According to r2SCAN+U, Mg₁₄FeCrO₁₆ (Pmmm, No. 47) has an electron density of states mass of 5.0 m_e, an effective density of conduction states at 300 K of 2.8e+20 per cm³, a distance to the next conduction band of its spin of 0.12 eV, a hole mass of 9.6 m_e, a hole density of states mass of 7.9 m_e and an effective density of valence states at 300 K of 5.6e+20 per cm³. According to r2SCAN, LaRuSiN (P4/nmm, No. 129) has a quadrupole coupling size (Ru) of 135 MHz, a highest NQR line (Ru) of 40.6 MHz, a field gradient Vzz (Si) of -0.53 ×10²¹ V/m², a field gradient's asymmetry (Si) of 0.00, a field gradient Vzz (N) of -1.00 ×10²¹ V/m² and a field gradient's asymmetry (N) of 0.00.